Simulation summary

* tetragonal In2ScAg2Pd [I4/mmm]: vdW-DF-cx (remark: doubtful: it includes the strain energy of another functional's geometry) energy relative to the composition-weighted average of In2ScPd3 and In2ScAg3 in their P4/mmm forms -21.19 meV/atom